## Li5Mg2P3 [P-3m1]
LAK results
crystal density: 1.83 g/cm³

## demicheleite-(Br) (BiSBr) [Pnma]
r2SCAN+D4 results
calculated bandgap: 2.3 eV
experiment: band gap = 1.88 eV (SbSI type)

## LiThI₄ [P1̄]
r2SCAN+rVV10 results
total magnetic moment per atom: 0.0 μB per atom

## monoclinic LiYO₂
HSE06 results
calculated smallest direct band-gap energy Eg,dir: 5.80 eV

## SbTe₂ [C2/m]
r²SCAN results
calculated smallest direct band-gap energy Eg,dir: 0.31 eV

## NaMnBi [P4/nmm]
r²SCAN results
V/N: 26 Å3/atom

## (H₃O)Li₂(HF)₂(HF₂)F₂ [P2₁/c]
r2SCAN+rVV10 results
crystal density: 2.17 g/cm³
E_hull (compound itself excluded from the hull): 13 meV atom⁻¹
E_coh: 3.69 eV per atom

## Bi2OCl2F2 [C2/m], (20-1) surface
r2SCAN+rVV10 results
specific surface energy: 0.3 J/m2

## Cs2TiS3 [Cmcm]
r2SCAN+rVV10 results
calculated bandgap: 1.5 eV

## KBe₄As₃ [P4/mmm]
r2SCAN+rVV10 results
total magnetic moment per atom: 0.0 μB per atom

## CuSiB₆S₂ [C2/m]
r2SCAN+rVV10 results
total magnetic moment per atom: 0.0 μB per atom

## Fe₂GeO₅ [I4₁/amd]
PBE+U results
V/N: 12 Å3/atom